DFT results

[r2SCAN+rVV10] Ag2BiTeI3 (space group Cm): density = 6.19 g/cm³, energy above competing phases = 54 meV/atom, cohesive energy = 2.53 eV/atom
[DFT (r2SCAN)] KCrS2 (space group Fd-3m): density = 3.20 g/cm³, energy above competing phases = 103 meV/atom, cohesive energy = 3.72 eV/atom